Q: What does RPBE give for the (310) surface of Mo2ReSi6 [Immm]?
A: The carbon adsorption energy calculated with the RPBE functional is 1.71 eV, the oxygen adsorption energy calculated with the RPBE functional is -0.67 eV and the DFT-RPBE ΔΔE_ads(C − O) is 2.38 eV.

Q: What does RPBE give for a (103)-oriented Ni2LaP2 surface [I4/mmm, #139]?
A: The carbon adsorption energy calculated with the RPBE functional is 3.47 eV, the RPBE Ead(CH3) is 0.87 eV and the energy of adsorption of C minus that of CH3 using the Hammer–Hansen–Nørskov revised PBE (RPBE) functional is 2.60 eV.

Q: What does RPBE give for a (001)-oriented Pd7Ir2Ta3 surface [C2/m, #12]?
A: The carbon adsorption energy calculated with the RPBE functional is 3.30 eV, the oxygen adsorption energy calculated with the RPBE functional is -0.76 eV and the DFT-RPBE ΔΔE_ads(C − O) is 4.06 eV.

Task: estimate the RPBE result for a (001)-oriented Ni2ZrTbSb2 surface [P-4m2, #115].
Answer: carbon adsorption energy calculated with the RPBE functional 2.80 eV